Simulation summary

compound, space group, case, functional, result, experiment
NiCoO2, R-3m, -, r²SCAN, density 6.73 g/cm³; energy above competing phases 63 meV/atom; cohesive energy 4.89 eV/atom, -
GaRuNbO₆, P2/c, -, r²SCAN, density 6.29 g/cm³; energy above competing phases 28 meV/atom; cohesive energy 5.70 eV/atom; states at Fermi level 0.09 per eV per atom, -
YSe₂F, Cmcm, -, r²SCAN+rVV10, density 5.26 g/cm³; energy above competing phases 285 meV/atom; cohesive energy 4.82 eV/atom, -
WMo₆Re₂C₉, P321, -, r²SCAN, density 11.17 g/cm³; energy above competing phases 2 meV/atom; cohesive energy 7.11 eV/atom; states at Fermi level 0.15 per eV per atom, -
Sr3IrO5, P-1, -, r²SCAN, density 6.72 g/cm³; energy above competing phases 21 meV/atom; cohesive energy 5.33 eV/atom; states at Fermi level 0.21 per eV per atom, -
MoO₂(SeO₃), P1̄, -, r²SCAN+rVV10, density 4.21 g/cm³; cohesive energy 4.77 eV/atom, -
Sn₂Si, C222₁, -, r²SCAN, density 4.60 g/cm³; energy above competing phases 150 meV/atom; cohesive energy 3.55 eV/atom, -
Co₃TiS₅, C2/m, -, r²SCAN+rVV10, density 4.71 g/cm³; energy above competing phases 32 meV/atom; cohesive energy 4.75 eV/atom; states at Fermi level 0.28 per eV per atom, -
ScAlCO, R3̄m, -, r²SCAN+rVV10, density 3.60 g/cm³; energy above competing phases 14 meV/atom; cohesive energy 6.57 eV/atom, -
La2InGaO6, P21/c, no spin, r²SCAN+U, density 7.12 g/cm³, -
Nd₂Mn₂AlGeSi₂, Amm2, -, r²SCAN, density 5.89 g/cm³; states at Fermi level 0.402 per eV per atom, -
Fe6Pd, R-3, -, r²SCAN, density 8.45 g/cm³; energy above competing phases 21 meV/atom; cohesive energy 4.60 eV/atom; states at Fermi level 0.54 per eV per atom, -
BiNi₂AlO₆, P3̄c1, -, r²SCAN+U+rVV10, density 6.98 g/cm³; energy above competing phases 31 meV/atom, -
SnIr₂O₇, P2₁/c, -, r²SCAN+rVV10, density 8.97 g/cm³; energy above competing phases 86 meV/atom; cohesive energy 4.96 eV/atom, -
Be₅NiO₄, P4̄m2, -, r²SCAN, density 3.74 g/cm³; energy above competing phases 243 meV/atom; cohesive energy 5.73 eV/atom; states at Fermi level 0.06 per eV per atom, -
Ti2MoSn, Cmcm, -, r²SCAN, density 7.52 g/cm³; cohesive energy 4.94 eV/atom; states at Fermi level 0.338 per eV per atom, -
SnSi6, P21/m, -, r²SCAN, density 3.07 g/cm³; energy above competing phases 45 meV/atom; cohesive energy 4.42 eV/atom; states at Fermi level 0.07 per eV per atom, -
MoS, Pm, -, r²SCAN+rVV10, density 6.13 g/cm³; energy above competing phases 53 meV/atom; cohesive energy 5.23 eV/atom; states at Fermi level 0.20 per eV per atom, -
CuSc₃O₅, P2₁/m, -, r²SCAN, density 4.21 g/cm³; energy above competing phases 60 meV/atom; cohesive energy 6.59 eV/atom, -
Mg15Ni7Al8O15, P4/mmm, -, r²SCAN, density 4.43 g/cm³; energy above competing phases 44 meV/atom; cohesive energy 5.04 eV/atom; states at Fermi level 0.11 per eV per atom, -
YMo₄Fe₈, I4/mmm, -, r²SCAN, density 8.28 g/cm³; energy above competing phases 72 meV/atom; cohesive energy 4.85 eV/atom; states at Fermi level 0.61 per eV per atom, -
Sc₃N, P6₃/mmc, -, r²SCAN, density 3.43 g/cm³; energy above competing phases 15 meV/atom; cohesive energy 5.30 eV/atom; states at Fermi level 0.46 per eV per atom, -
NaLiCuOF₂, Amm2, -, r²SCAN, density 3.93 g/cm³; energy above competing phases 75 meV/atom; cohesive energy 4.08 eV/atom; states at Fermi level 0.03 per eV per atom, -
NbO₂, P2₁/c, spin-unpolarized, r²SCAN, density 5.89 g/cm³; cohesive energy 6.82 eV/atom, "NbO2 (I41/a): density = 5.9 g/cm³ (X-ray); NbO2 (tetragonal, I41/a): cohesive energy = 6.9272 eV per atom (0 K)"